r2SCAN run on CuAu-I ordered GaInAs2 (P-4m2, tetragonal), Zn_Ga-H_i pair, In and Ga in alternate (001) planes (the real alloy is mostly random), charge 0, Cs symmetry, local vibrational mode: the 2nd highest of 3, a bend or wag of H across its bond to As finished: share of the mode's kinetic energy (on the defect's H) = 0.96, share of the mode's kinetic energy (on an As 1.52 Å from the defect's H) = 0.02, angle of the motion from the c axis (for the defect's H) = 39 degrees
r2SCAN run on OsAl (Pm-3m), P trapped at a vacancy of Al, P next to 8 Os and 6 Al (remark: not checked against measurements; the lone vacancy reconstructs, with one Os atom moved from its own site to a site of Al) finished: binding energy of interstitial P to the vacancy (positive if they attract, without zero-point energy) = 6.53 eV, binding energy of interstitial P to the vacancy (positive if they attract, with zero-point energy) = 6.58 eV
r2SCAN-D4/SMD//B3LYP-D4 run on the aqueous cleavage of the Si-H bond of Si(OH)3-H by OH⁻ with N(CH3)4⁺, 3 further explicit waters, etchant at 1 mol/L, its parts already together, an alternative to the lowest path found, associative path (remark: this method missed its lab check) finished: Gibbs energy barrier at 25 °C (largest rise from the reactants or any minimum reached first) = 56.6 kJ/mol
TASK on r2SCAN geometries run on BP (F-43m) with a substitutional tin concentration of 1.3×10²¹ cm⁻³ (3.12% of the boron sublattice), periodic neutral impurities, r2SCAN lattice of the undoped host, spin-orbit coupling neglected (remark: not checked against measurements) finished: Fermi level above the conduction band edge (undoped host with as many electrons in rigid bands) = 0.318 eV, density of states at the Fermi level (undoped host with as many electrons in rigid bands) = 6.4e+21 per eV per cm³
TASK on r2SCAN geometries run on AlSb (F-43m) with a substitutional oxygen concentration of 1.1×10²¹ cm⁻³ (6.25% of the antimony sublattice), dopants neutral and periodically arranged, cell fixed at undoped r2SCAN+rVV10, Wyckoff site symmetry 3m, no SOC (remark: not checked against measurements; one dopant per cell can't show mixed charge states) finished: number of free carriers per dopant in the host's bands = 0.00
r2SCAN run on amorphous oxide with a metal composition of In:Ga:Zn = 1:3:6, O atom (bonded to 1 Ga and 3 Zn; 3.63 Å from the defect) at an O vacancy (charge 0; the missing O was bonded to 1 Ga and 3 Zn; nearest metals Zn at 1.5 Å, Ga at 2.2 Å, Zn at 2.4 Å, Zn at 2.6 Å and Ga at 3.1 Å) (remark: such values missed their lab check; a learned potential made the glass; it may ionize in a larger cell) finished: quadrupole coupling C_Q of ¹⁷O = 2.33 MHz, field-gradient asymmetry η = 0.59
r2SCAN+rVV10 run on bare Ru(0001), gain peak (mostly the C-H stretch of CH3 bonded to N; the 2nd highest in wavenumber of 3 such) in the infrared difference spectrum (after less before, reacting groups only, field normal to the surface, 20 cm-1 line width) of the step SiMe3* → SiMe2* + Me* (earlier: SiMe3(NMe2) dissociates at its bond to NMe2), 1.0 nm² cell (remark: such values missed their lab check in r2SCAN+rVV10; the product may have lower forms) finished: harmonic wavenumber = 2949 cm-1
HSE06 on r2SCAN+rVV10 geometries run on 2H-WSe2 (P63/mmc) with Ta on 12.5% of the W sites (2.0×10²¹ cm⁻³), bulk layered crystal, periodic array of neutral dopants, at the undoped r2SCAN+rVV10 lattice, no spin-orbit coupling (remark: not checked against measurements; unreliable, as the coarse k-mesh may polarize the carriers falsely) finished: spin splitting of the valence band edge (minority minus majority) = 0.152 eV, spin splitting of the conduction band edge (minority minus majority) = 0.018 eV
rev-vdW-DF2 run on adsorbate-free Si(111)-2×2 surface with adatoms, band of the bend of SiH bonded to four Si (2 modes per cell) at the reacting site after the step BH3(g) → BH2* + H* (at an adatom and the nearest rest atom (bare Si and bare Si)), 1.5 nm² surface cell (remark: not checked against measurements; the product may have lower forms) finished: infrared intensity (per cell, field normal to the surface) = 0.0 km/mol
binary-encounter-Bethe (BEB) theory on Hartree-Fock orbitals with an ωB97M-V threshold run on gaseous Zr(NH2)2, name: diamidozirconium (remark: not checked against measurements; its ionization threshold is unsure; a ground state's spin is unsure; spin-contaminated) finished: electron-impact ionization rate coefficient (Maxwellian electrons, kT = 2 eV) = 2.3e-15 m³/s, electron-impact ionization rate coefficient (Maxwellian electrons, kT = 3 eV) = 9e-15 m³/s
rev-vdW-DF2 run on bare tetragonal SrTiO3(001), SrO-ended, ordered monolayer of the carboxylic acid C19H38O2 (R-COOH → RCOO* + H*, R = octadecyl, H* on a surface anion), Γ = 4.95 molecules nm⁻², 3/cell (remark: not checked against measurements) finished: reaction energy per molecule (from the uncoated surface and the gas, negative if favourable) = -3.43 eV, reaction energy per area (from the uncoated surface and the gas, negative if favourable) = -17.0 eV/nm²
harmonic transition-state theory on optB88-vdW//rev-vdW-DF2 run on breakdown of (CH3)3CNH already adsorbed on Hf/N-terminated HfN(100) into CH3C(CH3)NH* and CH3* (remark: the same calculation in rev-vdW-DF2 missed its lab check on barriers) finished: log10 of the forward rate constant in s⁻¹ (200 °C) = -0.7, log10 of the forward rate constant in s⁻¹ (300 °C) = 1.7, log10 of the forward rate constant in s⁻¹ (400 °C) = 3.4, log10 of the backward rate constant in s⁻¹ (300 °C, per site at unit coverages) = -1.6
r2SCAN+rVV10 run on oxygen-deficient Sc-doped rutile TiO2 (2 Ti-site Sc and 1 O vacancy in 24 f.u.), lowest-energy arrangement identified, zero stress, space group P1, ideal rutile cell setting with a ≤ b (remark: this method missed its lab check; the cell is polar, so this may be a frozen ferroelectric's response; undoped rutile TiO2 comes out much too soft) finished: soft-mode frequency along a = 32 cm-1, soft-mode frequency along b = 32 cm-1, soft-mode frequency along c = 62 cm-1, soft-mode share of the ionic permittivity along a = 0.54, soft-mode share of the ionic permittivity along b = 0.49, soft-mode share of the ionic permittivity along c = 0.11
LC-ωPBE-D3(BJ)/SMD//B3LYP-D4 with no outer waters run on aqueous conversion of [Zr(C6H5O7)(H2O)5]⁺ (square antiprismatic, singlet, ligand bound by 1 alcohol O and 2 carboxyl O, protonated at carboxyl O) to [Zr(C6H5O7)(H2O)4]⁺ (capped trigonal prismatic, singlet, ligand bound by 1 alcohol O and 2 carboxyl O, protonated at carboxyl O), balanced by liquid water; ligand, in any protonation state: citrate (remark: not checked against measurements) finished: standard Gibbs energy change at 25 °C = 0.6 kJ/mol
r2SCAN+rVV10 with HSE06 band edges run on zinc blende gallium antimonide (F-43m, cubic), Ag_i center, chemical potentials referenced to the elemental phases (remark: an unsure finite-size correction; a lower state may be missing; not checked against measurements) finished: formation energy with Fermi level in mid gap = 1.48 eV, most stable charge with Fermi level in mid gap = 1 e
r2SCAN on HSE06 geometries run on α-quartz silicon dioxide (P3_221, trigonal), Hf_Si-S_O pair, charge -1, spin 1/2, about C1 symmetry, nucleus: Si with 3 O at 1.64 to 1.66 Å and 1 S at 2.06 Å, 3.03 Å from the atom with the most spin (remark: this charge is never the stable one; the isotropic part lacks core polarization) finished: isotropic ²⁹Si hyperfine coupling a = -50.0 MHz, axial ²⁹Si hyperfine coupling b (A∥ = a + 2b) = -13.4 MHz
HSE06 run on an As vacancy near the interface of Al2O3 on As-terminated GaAs(001), 3.6 Å into the GaAs from interface 1, the upper As-terminated (001) face of GaAs against Al2O3, at a site bonded to 4 Ga (remark: one site in one model; includes a wider rearrangement of the stack; the defect moves or rebonds away from this site; this method missed its lab check) finished: effective correlation energy U (charge +2) = -0.75 eV, effective correlation energy U (charge +1) = 1.26 eV
BEEF-vdW on rev-vdW-DF2 geometries run on pristine (110) face of NiAl, ordered monolayer of the phosphonic acid C10H6F17O3P (R-PO(OH)2 → RPO3H* + ½ H2, R = 1H,1H,2H,2H-perfluorodecyl), Γ = 2.47 molecules nm⁻², 2/cell (remark: not checked against measurements) finished: reaction energy per molecule (from the uncoated surface and the gas, negative if favourable) = -2.74 eV, work function of the uncoated surface = 4.88 eV
HSE06 on r2SCAN geometries run on GaP (F-43m), In on Ga's site at the Ga core of the 90° Shockley partial, Burgers vector 1/6⟨112⟩, line along ⟨110⟩, glide plane (111), core structure: glide set, with the double-period reconstruction, one defect per 15.4 Å of line (remark: the same calculation in r2SCAN missed its lab check in Si) finished: binding energy to the dislocation (positive if they attract, Fermi level 0.75 eV above the valence band) = 0.31 eV, binding energy to the dislocation (positive if they attract, Fermi level 1.72 eV above the valence band) = 0.30 eV
LAK on r2SCAN geometries run on amorphous oxide with a metal composition of In:Ga:Zn = 1:4:1, Ga atom (bonded to 4 O; 3.33 Å from the defect) at an O vacancy (charge 0; the missing O was bonded to 3 Ga; nearest metals Ga at 1.4 Å, Ga at 1.7 Å, Ga at 2.0 Å, Ga at 3.3 Å and Ga at 3.7 Å) (remark: such values missed their lab check; a learned potential made the glass; includes a lasting rearrangement of the glass) finished: quadrupole coupling C_Q of ⁷¹Ga = -16.9 MHz
rev-vdW-DF2 run on bare (111)-oriented aluminum surface, ordered monolayer of the phosphonic acid C18H39O3P (R-PO(OH)2 → RPO3* + H2, R = octadecyl), Γ = 4.84 molecules nm⁻², 1/cell (remark: the molecules pull a cation off the surface, and may etch it) finished: number of gauche bonds in the tails = 0 per cell, mean number of bonds to the surface = 3 per molecule, mean bond length from the molecule's O to the surface's Al = 1.80 Å
LAK on r2SCAN geometries run on a-InGaO (In:Ga = 1:5), O atom (bonded to 3 Ga; 2.72 Å from the defect) at interstitial H (charge -1; as H on metal; nearest metals Ga at 1.5 Å, Ga at 2.2 Å, Ga at 2.6 Å, Ga at 3.2 Å and Ga at 3.3 Å) (remark: such values missed their lab check; a learned potential made the glass; usually not the lowest form at this charge) finished: quadrupole coupling C_Q of ¹⁷O = 4.49 MHz
r2SCAN ΔSCF on r2SCAN+rVV10 geometries run on bare GaN(10-10), surface N atom (bonded to 3 Ga, and to Al of the adsorbate; 0.1 Å above the adsorbate-free surface's top heavy atom) beside intact adsorbed AlEt3, coverage 1.01 per nm² (remark: its lab check passed, but had no case like this; at best metastable, as a reacted form is lower) finished: core-level N 1s binding energy (from the vacuum level of the adsorbate-free surface, calibrated to one measured line) = 402.03 eV, core-level N 1s binding-energy shift (relative to the substrate's own line) = 0.24 eV, initial-state part of the N 1s shift (relative to the substrate's own line) = 0.07 eV, final-state (screening) part of the N 1s shift (relative to the substrate's own line) = 0.17 eV
DD-r2SCAN run on rutile germania (P4_2/mnm, tetragonal), As_Ge-As_Ge pair, charge-state-specific ground-state geometry (remark: the pair may not be bound; not checked against measurements) finished: lowest principal value of the elastic dipole (positive if it expands the crystal) (charge +2, Fermi level at the valence band top) = -4.5 eV, middle principal value of the elastic dipole (positive if it expands the crystal) (charge +2, Fermi level at the valence band top) = -1.7 eV, highest principal value of the elastic dipole (positive if it expands the crystal) (charge +2, Fermi level at the valence band top) = -0.9 eV
PBEsol run on HfO2:Gd (Pca2₁, 12.5% cation-site substitution, 3.12% of O sites vacant for charge balance), (001)-oriented film at 0% epitaxial strain, biaxial, one Hf28Gd4O62 special quasirandom structure, uniform switching through the t-phase (remark: not checked against measurements) finished: switching barrier = 41.7 meV per formula unit, energy of the reversed state relative to the start, with the dopants left in place = 37.9 meV per formula unit, spontaneous polarization (half the charge switched along c) = 37.4 μC/cm²
r2SCAN ΔSCF on r2SCAN+rVV10 geometries run on hydroxyl-covered hexagonal La2O3(0001) bearing 10.0 OH groups per square nanometer, surface O atom (bonded to 3 La, and to Al of the adsorbate; 0.7 Å below the adsorbate-free surface's top heavy atom) beside the adsorbed product of the step O-AlMe(OiPr)* + H2O → O-Al(OH)(OiPr)* + CH4 (earlier: AlMe2(OiPr) monomer binds at O-H and loses Me as CH4), θ = 0.83 nm⁻² (remark: its lab check passed, but had no case like this; one of several forms of this termination; the surface is metastable, as it has a lower form; the product may have lower forms; a little less sure, as it converged slowly) finished: core-level O 1s binding energy (from the vacuum level of the adsorbate-free surface, calibrated to one measured line) = 532.96 eV
r2SCAN ΔSCF on r2SCAN+rVV10 geometries run on NH2- and NH-covered beta-phase Si3N4(0001) (6.0 and 6.0 per nm², respectively), Cl atom (in Cl5H5HfN3Si2; bonded to Si; Cl-Si 2.35 Å) of the adsorbed product of the step Hf-N-H* + Si2Cl6 → Hf-N-Si(SiCl3)Cl2* + HCl (earlier: HfCl4 binds at N-H and loses Cl as HCl, then NH3 replaces the grafted group's Cl with NH2, releasing HCl (three times); SiCl3 = trichlorosilyl), θ = 0.67 nm⁻² (remark: not checked against measurements; the product may have lower forms) finished: core-level Cl 2p3/2 binding-energy shift (relative to Cl bonded to Si in gaseous Si2Cl6) = -5.21 eV, initial-state part of the Cl 2p3/2 shift (relative to Cl bonded to Si in gaseous Si2Cl6) = -3.96 eV, final-state (screening) part of the Cl 2p3/2 shift (relative to Cl bonded to Si in gaseous Si2Cl6) = -1.25 eV
ωB97M-V/SMD//B3LYP-D4 run on first transition state in the aqueous cleavage of the Si-O bond of Si(OH)3-OC(O)CH3 (a cluster model of deposited SiO2) by acid hydrolysis with H3O⁺, 3 further explicit waters, etchant at 1 mol/L, associative path; at this point: Si-O forms finished: Si-O Wiberg bond order (bond to the leaving group) = 0.57, intrinsic atomic orbital charge on the central Si = 1.92 e, intrinsic atomic orbital charge on the leaving O = -0.67 e, Si-O Wiberg bond order (forming bond) = 0.19
harmonic transition-state theory on optB88-vdW//rev-vdW-DF2 run on reaction Al(C2H5)2(acac)* → Al(C2H5)2* + acac* on Al/Cu-terminated η2-CuAl(001) (axes b < c < a), acac: acetylacetonate (remark: the same calculation in rev-vdW-DF2 missed its lab check on barriers; no saddle, and the path may rise further) finished: log10 of the forward rate constant in s⁻¹ (200 °C) = -1.3, log10 of the forward rate constant in s⁻¹ (300 °C) = 1.4, log10 of the forward rate constant in s⁻¹ (400 °C) = 3.3, log10 of the backward rate constant in s⁻¹ (300 °C, per site at unit coverages) = 7.3, log10 of the reaction probability per collision from the gas (300 °C) = 0.0
LDA on r2SCAN+rVV10 geometries run on a free-standing (100) film of 6 cation layers cut from polar orthorhombic (Pca21) Hf0.5Zr0.5O2, polar axis c, Hf and Zr in alternate planes, 1×2 cell, bare, doped with 2 Lu for Hf and 1 O vacancy per 51 Å² cell, dopants in the middle layers (remark: not checked against measurements; includes a rearrangement of a face; its sign can depend on which middle layer the dopants took) finished: change on doping in the vacuum-level step (face with the higher vacuum level before doping minus face with the lower vacuum level before doping) = -0.34 eV
HSE06 run on oxygen vacancy in amorphous mixed In–Nb oxide, metal ratio In:Nb = 5:1 (remark: a learned potential made the glass; not checked against measurements; the RPA puts such levels lower in energy; single trapped electrons weren't searched, and may be lower in hybrids; some of its traps are shallow in r2SCAN, and may ionise in a larger cell; at some sites another trap is over 1 eV lower) finished: standard deviation over sites of the transition level (+2/0) = 0.44 eV, standard deviation over sites of the transition level (+2/0, after any downhill hop at each charge) = 0.51 eV
harmonic transition-state theory on RPBE//rev-vdW-DF2 run on dissociation of adsorbed RhCl(CO)2 into adsorbed RhCl(CO) and CO on the Al/Rh-terminated RhAl(110) surface bearing 5.9 CH3 per nm², supercell area of 1.01 nm² (remark: any barrier to entering the layer is left out; may be too fast, as any rise to the separated fragments isn't counted) finished: log10 of the reaction probability per collision from the gas (300 °C, if the layer doesn't block it) = -3.7